DFT results

compound  case  method  remark  result
an O vacancy near the interface of Al2O3 on GaN(0001)  1.7 Å into the amorphous Al2O3 from interface 2, the N face, (000-1), of GaN against Al2O3, at a site bonded to 3 Al  TASK  one site in one model; a metastable level in HSE06; a lower structure may be missing; the same calculation in HSE06 missed its lab check  trap energy ET − EV for the +2/+1 transition, with respect to the GaN valence band 2.57 eV
an O vacancy near the interface of SiO2 on the polar faces of GaN  0.7 Å into the amorphous SiO2 from interface 1, the Ga face, (0001), of GaN against SiO2, at a site bonded to 2 Ga + 1 Si  HSE  one site in one model; this method missed its lab check  trap energy ET − EV for the +2/0 transition, with respect to the GaN valence band 1.76 eV; thermodynamic transition level (+2/0), energy below the conduction band edge of GaN 1.45 eV; defect level (+2/0) above EV of a-SiO2 2.80 eV; EC − Et (+2/0, a-SiO2) 4.67 eV